Calculated properties

With r2SCAN, we obtain for Hf2Ag [I4/mmm] a nearest-neighbour bond length d(Hf–Ag) of 3.00 Å. Calculations on CsK2InBr4 [P2/m] with r²SCAN+rVV10 yield a nearest-neighbour bond length d(K–Br) of 3.23 Å, a nearest-neighbour bond length d(In–Br) of 3.38 Å and a nearest-neighbour bond length d(Cs–Br) of 3.49 Å. Calculations on CsRbRe2O8 [R-3m] with r2SCAN yield a nearest-neighbour bond length d(Re–O) of 1.73 Å, a nearest-neighbour bond length d(Rb–O) of 2.85 Å and a nearest-neighbour bond length d(Cs–O) of 3.34 Å. Calculations on C4H12O3P2 [C2/c] with r²SCAN+rVV10 yield a nearest-neighbour bond length d(C–H) of 1.09 Å and a nearest-neighbour bond length d(P–O) of 1.49 Å. Calculations on Hf5ZrZn6 [Immm] with r2SCAN yield a nearest-neighbour bond length d(Hf–Zn) of 2.83 Å and a nearest-neighbour bond length d(Zr–Zn) of 2.87 Å. With r2SCAN, we obtain for CsAlF4·2H2O [C2/c] a nearest-neighbour bond length d(O–H) of 0.99 Å, a nearest-neighbour bond length d(H–F) of 1.57 Å, a nearest-neighbour bond length d(Al–F) of 1.79 Å and a nearest-neighbour bond length d(Cs–F) of 3.00 Å. With r2SCAN, we obtain for Y5MgZn6 [Immm] a nearest-neighbour bond length d(Mg–Zn) of 2.95 Å and a nearest-neighbour bond length d(Y–Zn) of 2.97 Å. Calculations on MgPt9Zn2 [P4/mmm] with r2SCAN yield a nearest-neighbour bond length d(Pt–Zn) of 2.74 Å, a shortest Pt–Pt distance of 2.75 Å and a nearest-neighbour bond length d(Mg–Pt) of 2.76 Å. With r2SCAN, we obtain for K2Ca2IrO6 [C2/m] a nearest-neighbour bond length d(Ir–O) of 1.95 Å, a nearest-neighbour bond length d(Ca–O) of 2.31 Å and a nearest-neighbour bond length d(K–O) of 2.67 Å. Calculations on HfMoSn4 [I4/mcm] with r2SCAN yield a nearest-neighbour bond length d(Hf–Mo) of 2.85 Å and a nearest-neighbour bond length d(Mo–Sn) of 2.91 Å. Calculations on Co7Ir3 [Amm2] with r2SCAN yield a shortest Co–Co distance of 2.47 Å and a nearest-neighbour bond length d(Co–Ir) of 2.56 Å. Calculations on CsRb2GeF7 [P4/mbm] with r2SCAN yield a nearest-neighbour bond length d(Ge–F) of 1.80 Å, a nearest-neighbour bond length d(Rb–F) of 2.83 Å and a nearest-neighbour bond length d(Cs–F) of 2.96 Å. With r2SCAN, we obtain for CaYMn4Ge4 [P4/mmm] a shortest Ge–Ge distance of 2.48 Å, a nearest-neighbour bond length d(Mn–Ge) of 2.51 Å, a nearest-neighbour bond length d(Y–Ge) of 3.16 Å and a nearest-neighbour bond length d(Ca–Ge) of 3.20 Å. Calculations on NaBrF6 [R-3] with r2SCAN yield a nearest-neighbour bond length d(Br–F) of 1.88 Å and a nearest-neighbour bond length d(Na–F) of 2.30 Å. Calculations on Sr2CaGa [I-4] with r2SCAN yield a nearest-neighbour bond length d(Ca–Ga) of 3.22 Å and a nearest-neighbour bond length d(Sr–Ga) of 3.30 Å. Calculations on Tm6Ni2Ga [Immm] with r2SCAN yield a shortest Ni–Ni distance of 2.37 Å, a nearest-neighbour bond length d(Tm–Ni) of 2.66 Å and a nearest-neighbour bond length d(Tm–Ga) of 2.94 Å. With r²SCAN+U, we obtain for GaVMoO6 [P42nm] a nearest-neighbour bond length d(V–O) of 1.88 Å, a nearest-neighbour bond length d(Mo–O) of 1.90 Å and a nearest-neighbour bond length d(Ga–O) of 1.94 Å. Calculations on CaRhIr2B2 [Cmmm] with r2SCAN yield a nearest-neighbour bond length d(Ir–B) of 2.18 Å, a nearest-neighbour bond length d(Rh–B) of 2.18 Å and a shortest Ca–Ca distance of 2.92 Å. Calculations on La2InGa2 [Cmmm] with r2SCAN yield a shortest Ga–Ga distance of 2.50 Å, a nearest-neighbour bond length d(In–Ga) of 2.82 Å and a nearest-neighbour bond length d(La–Ga) of 3.25 Å. With r²SCAN+rVV10, we obtain for Th6OsCl15 [Im-3m] a nearest-neighbour bond length d(Th–Os) of 2.79 Å and a nearest-neighbour bond length d(Th–Cl) of 2.80 Å. Calculations on C6H10AuCl [P41] with r²SCAN+rVV10 yield a nearest-neighbour bond length d(C–H) of 1.09 Å, a shortest C–C distance of 1.24 Å, a nearest-neighbour bond length d(Au–C) of 2.14 Å and a nearest-neighbour bond length d(Au–Cl) of 2.29 Å. With r2SCAN, we obtain for Y4Rh2Ag [R-3m] a nearest-neighbour bond length d(Y–Rh) of 2.91 Å and a nearest-neighbour bond length d(Y–Ag) of 3.03 Å. Calculations on Cs3PmHo2S6 [C2/m] with r²SCAN+rVV10 yield a nearest-neighbour bond length d(Ho–S) of 2.75 Å, a nearest-neighbour bond length d(Pm–S) of 2.83 Å and a nearest-neighbour bond length d(Cs–S) of 3.43 Å. Calculations on KErIn2I6 [R3] with r²SCAN+rVV10 yield a nearest-neighbour bond length d(Er–I) of 2.98 Å, a nearest-neighbour bond length d(K–I) of 3.38 Å and a nearest-neighbour bond length d(In–I) of 3.43 Å. With r2SCAN, we obtain for TlCuHfSe3 [Cmcm] a nearest-neighbour bond length d(Cu–Se) of 2.40 Å, a nearest-neighbour bond length d(Hf–Se) of 2.70 Å and a nearest-neighbour bond length d(Tl–Se) of 3.32 Å. Calculations on Zr4InC2S [P-6m2] with r2SCAN yield a nearest-neighbour bond length d(Zr–C) of 2.31 Å, a nearest-neighbour bond length d(Zr–S) of 2.69 Å and a nearest-neighbour bond length d(Zr–In) of 3.18 Å. With r²SCAN+U+rVV10, we obtain for CsPuVI6 [P312] a nearest-neighbour bond length d(V–I) of 2.88 Å, a nearest-neighbour bond length d(Pu–I) of 3.09 Å and a nearest-neighbour bond length d(Cs–I) of 3.77 Å. With r2SCAN, we obtain for Ti6FeCo [I4/mmm] a nearest-neighbour bond length d(Ti–Co) of 2.58 Å, a nearest-neighbour bond length d(Ti–Fe) of 2.58 Å and a shortest Ti–Ti distance of 2.84 Å. With r2SCAN, we obtain for TiCo3B2 [P6/mmm] a nearest-neighbour bond length d(Co–B) of 2.00 Å and a nearest-neighbour bond length d(Ti–B) of 2.77 Å. With r2SCAN, we obtain for ordered Ta0.5Nb0.5C [R3m] a nearest-neighbour bond length d(Ta–C) of 2.17 Å and a nearest-neighbour bond length d(Nb–C) of 2.23 Å. With r2SCAN, we obtain for TiCu2Au2 [C2/m] a nearest-neighbour bond length d(Cu–Au) of 2.66 Å and a nearest-neighbour bond length d(Ti–Au) of 2.71 Å. Calculations on NpH2Cl8 [C2/m] with r²SCAN+rVV10 yield a nearest-neighbour bond length d(H–Cl) of 1.29 Å and a nearest-neighbour bond length d(Np–Cl) of 2.44 Å.